Computed values

VMoO5 (vanadyl molybdate) in P4/n was studied in r2SCAN+D3(BJ)-ATM, where its net moment equals 0.14 μB/atom. Sc4TiVCo6 in C2/m was studied in r2SCAN+rVV10 (remark: doubtful), where its net moment equals 0.28 μB/atom. Co2FePb in Fm-3m was studied in DFT-r2SCAN, where its net moment equals 1.50 μB/atom. Within DFT-r2SCAN, VIrO4 in Cmmm (on the lattice of RuIrO4) is found to have a net moment of 0.11 μB/atom. Within DFT (LDA), LaCoNiAs2 in I-4m2 is found to have a net moment of 0.08 μB/atom. Within PBEsol+U, DyWO4 in Cmmm is found to have a net moment of 0.67 μB/atom. Within DFT-HSE06, L10 PtMn (uniaxial strain ε = -1.6% along [001]) is found to have a net moment of 0.00 μB/atom. Cr3Ga in Fm-3m was studied in AM05+SOC, where its net moment equals 0.69 μB/atom. Within DFT (LDA), CrPb4 in Im-3m (remark: not the ground state) is found to have a net moment of 0.63 μB/atom. FeAuF6 in R-3 (+0.8% biaxial strain parallel to (10-10)) was studied in DFT-PBEsol, where its net moment equals 0.38 μB/atom. Gd3ScO in Pm-3m was studied in WC (remark: not the ground state), where its net moment equals 4.32 μB/atom. CoPd7 in Fm-3m was studied in LDA (VWN) (remark: doubtful), where its net moment equals 0.52 μB/atom.